DFT results

r2SCAN meta-GGA run on VMn3Ga2C2 (space group P3m1, No. 156) finished: plasma frequency = 2.06 eV, root mean square (RMS) electron velocity on the Fermi surface = 2.80 ×10⁵ m/s, ρ0 × λ = 37.2 ×10⁻¹⁶ Ω m², smallest principal plasma frequency = 0.91 eV, maximum plasma frequency = 2.44 eV, ρλ along the most favorable axis = 26.9 ×10⁻¹⁶ Ω m²
r2SCAN meta-GGA run on La2RuRh4B4 (space group Fmmm, No. 69) finished: unscreened Drude plasma frequency ħω_p = 2.64 eV, lowest principal unscreened plasma frequency = 2.32 eV, energy of the lowest-lying plasmon = 12.87 eV, total solar absorptance of an opaque surface = 46 %, luminous transmittance of a 10 nm thick film = 21 %, width of the hyperbolic frequency range = 0.00 eV
r2SCAN meta-GGA run on Li2TcF6 (space group P-31m, No. 162) finished: hole effective mass along the c axis = 46 m_e
r2SCAN meta-GGA run on Y5Ru2In2 (space group Cmce, No. 64) finished: DOS at the Fermi level = 0.68 per eV per atom
r2SCAN meta-GGA run on Mo3Fe3C (space group Fd-3m, No. 227) finished: V/N = 12.5 Å^3/atom
r2SCAN meta-GGA run on Ti4NbC3N2 (space group R-3m, No. 166) finished: CIE L* = 62, CIE 1976 a* coordinate = 3, CIELAB b* = -4, chroma in the CIE L*a*b* colour space = 5
r²SCAN+rVV10 run on CsNaPaS3 (space group P2_1/m, No. 11) finished: average Bader charge of Cs = 0.79 e, average Bader charge of Na = 0.85 e, average Bader charge of Pa = 2.24 e, average Bader charge of S = -1.29 e
r2SCAN meta-GGA run on Mg5PdAu2 (space group Pbam, No. 55) finished: per-atom electron population of the occupied Pd(4d) states = 9.7, DOS-weighted average of E − EF over occupied Pd 4d states = -3.21 eV, per-atom electron population of the occupied Au(5d) states = 9.8, DOS-weighted average of E − EF over occupied Au 5d states = -5.14 eV
r2SCAN meta-GGA run on Ta2WRu5B2 (space group P4/mbm, No. 127) finished: 450 nm reflectance = 58 %, 550 nm reflectance = 55 %, 633 nm reflectance = 53 %, 650 nm reflectance = 53 %
r²SCAN+U run on Fe3(AsO4)2(O2)4 (space group P1, No. 1) finished: energy above the hull (EAH) = 139 meV atom⁻¹, crystal density = 3.35 g/cm³
r2SCAN meta-GGA run on BaAuZn3 (space group I4mm) finished: elastic shear modulus = 11.7 GPa, Young's modulus (Y) = 32.8 GPa, transverse contraction ratio = 0.40, crystal density = 7.94 g/cm³, hydrostatic bulk modulus = 56.2 GPa, universal anisotropy = 4.2
r²SCAN+U+rVV10 run on CsCuCl2F (space group I4/mmm) finished: zz component of the Cs electric-field-gradient tensor in its principal axis system = -3.71 ×10²¹ V/m², quadrupole asymmetry parameter for cesium = 0.00, magnitude of the Cs quadrupole coupling constant = 0.308 MHz, highest zero-field quadrupole resonance frequency of the Cs nuclei = 0.066 MHz, zz component of the Cl electric-field-gradient tensor in its principal axis system = 17.8 ×10²¹ V/m², quadrupole asymmetry parameter for chlorine = 0.17
r2SCAN meta-GGA run on SrFe4As12 (space group Im-3, No. 204) finished: zz component of the As electric-field-gradient tensor in its principal axis system = -18.5 ×10²¹ V/m², quadrupole asymmetry parameter for arsenic = 0.40, magnitude of the As quadrupole coupling constant = 139 MHz, highest zero-field quadrupole resonance frequency of the As nuclei = 71.3 MHz
r2SCAN meta-GGA run on Hf4InSnN2 (space group P-6m2, No. 187) finished: bulk modulus K = 158 GPa
r²SCAN shifted to the HSE06 gap run on SrPbSiO4 (space group P212121) finished: energy at which direct absorption first reaches 1 per micrometre = 5.04 eV, theoretical offset of the absorption onset above the band gap = 0.09 eV, energy at which direct absorption first reaches 10 per micrometre = 5.07 eV, coefficient of direct absorption for 589 nm light = 0.00 per μm, ideal solar conversion efficiency of a 0.5 micron thick PV cell without phonon-assisted absorption = 0.0 %
r²SCAN+rVV10 run on C15H13N5O (space group P-1) finished: E(VB) − E(VB−1) = 0.01 eV
r2SCAN meta-GGA run on LiHoAuAl (space group F-43m, No. 216) finished: electron effective mass = 0.53 m_e
r2SCAN meta-GGA run on ZnAlF6 (space group R-3, No. 148) finished: reflectance trough wavelength = 460 nm, reflectivity at the dip wavelength = 0.0 %
r2SCAN meta-GGA run on Ca2CoCuN (space group P4/mmm, No. 123) finished: ε′(633 nm) = -0.96, imaginary part of the dielectric function at 633 nm = 13
HSE06 hybrid DFT run on TlAgMg2F6 (space group Fm-3m, No. 225) finished: theoretical bandgap = 4.00 eV
r²SCAN+U run on BaCu3Ti4O12 (space group Im-3, No. 204) finished: average Bader charge of Ba = 1.51 e, average Bader charge of Cu = 1.23 e, average Bader charge of Ti = 2.39 e, average Bader charge of O = -1.23 e
r2SCAN meta-GGA run on CdIr2S4 (space group Fd-3m, No. 227) finished: energy above the hull (EAH) = 0.0 meV atom⁻¹, E_coh = 4.49 eV atom⁻¹, crystal density = 7.76 g/cm³, spin-orbit-corrected formation energy per atom = -0.612 eV atom⁻¹
r2SCAN meta-GGA run on Ba2RhPtIn4 (space group Amm2, No. 38) finished: volume-normalised absorption cross-section of a small spherical particle in water over 400–700 nm = 20 μm²/μm³, volume-normalised absorption cross-section of a small spherical particle in water over 700–1350 nm = 6.9 μm²/μm³
r²SCAN shifted to the HSE06 gap run on Cs3NiH5 (space group P4/mbm, No. 127) finished: static refractive index n(0) = 1.76, ε∞ = 3.11, refractive index n (λ = 589 nm) = 1.83, long-wavelength birefringence = 0.009, Δn(589 nm) = 0.004, Vd = 15
r2SCAN meta-GGA run on Sc3AsSe (space group P21/m) finished: elastic stiffness constant C11 = 127 GPa, elastic stiffness constant C12 = 53.6 GPa, elastic stiffness constant C13 = 39.4 GPa, elastic stiffness constant C22 = 163 GPa, elastic stiffness constant C23 = 41.5 GPa, elastic stiffness constant C33 = 147 GPa
r2SCAN meta-GGA run on Ca2AgAl (space group P2_1/m, No. 11) (remark: metallic, and in good metals electrons carry most of the heat) finished: ratio of bulk to shear moduli (K/G) = 2.62, speed of longitudinal sound waves = 4.14 km s⁻¹, transverse sound velocity = 2.08 km s⁻¹, Debye-averaged speed of sound = 2.33 km s⁻¹, T_Debye = 229 K, minimum lattice thermal conductivity = 0.50 W m-1 K-1
r2SCAN meta-GGA run on Ti2Si3 (space group Fmmm, No. 69) finished: CIE L* = 75, CIE 1976 a* coordinate = 1, CIELAB b* = 3, chroma in the CIE L*a*b* colour space = 3
r²SCAN+U+rVV10 run on Tl2MnBr4Cl2 (space group I4/mmm) finished: total magnetic moment per atom = 0.00 μB per atom
r²SCAN+rVV10 run on Sr7TeI12 (space group R-3, No. 148) finished: V/N = 46.3 Å^3/atom
r2SCAN meta-GGA run on W3Rh5 (space group Amm2) finished: volume-normalised absorption cross-section of a small spherical particle in water over 400–700 nm = 7.5 μm²/μm³, volume-normalised absorption cross-section of a small spherical particle in water over 700–1350 nm = 3.2 μm²/μm³
r²SCAN+rVV10 run on C2H16B9N (space group P2_1, No. 4) finished: C–H nearest-neighbor distance = 1.09 angstrom, C–N nearest-neighbor distance = 1.15 angstrom, H–B nearest-neighbor distance = 1.19 angstrom
r2SCAN meta-GGA run on ScRuIrSi2 (space group I-4m2, No. 119) finished: plasma frequency = 5.00 eV, root mean square (RMS) electron velocity on the Fermi surface = 6.98 ×10⁵ m/s, ρ0 × λ = 13.8 ×10⁻¹⁶ Ω m², smallest principal plasma frequency = 4.40 eV, maximum plasma frequency = 6.01 eV, ρλ along the most favorable axis = 9.75 ×10⁻¹⁶ Ω m²